Simulation summary

## tetragonal CaBe₂Ge₂ [P4/nmm], Caᵢ×, 30-atom supercell, referenced to the pure elements
DFT-PBE results
formation energy E_f: 4.26 eV